compound	space group	system	theory	computed band gap Eg [eV]
trigonal Cd6SSe4Te	P3m1, #156	-	sX-LDA	0.00
trigonal CeMgP2Pt2	P-3m1, #164	-	HSE06	0.00
monoclinic Cd3MgSe4	C2/m, #12	+3% uniaxial strain along [100]	r2SCAN	0.24
monoclinic Co3Ni4RuSi4	Pm, #6	-	r2SCAN+rVV10	0.00